DFT results

Q: What does PBEsol ΔSCF on r²SCAN+rVV10 geometries give for a surface Ni atom (bonded to 3 Si, and to N of the adsorbate; level with the adsorbate-free surface's top heavy atom) beside intact adsorbed NO on pristine NiSi(010) in the Pnma setting with b as the smallest lattice parameter (adsorbed at an areal density of 0.89/nm²) (remark: its lab check passed, but had no case like this; the thin slab distorts; the surface is metastable, as it has a lower form; at best metastable, as a reacted form is lower)?
A: The Ni 2p3/2 core-level shift with respect to the substrate line is -0.98 eV.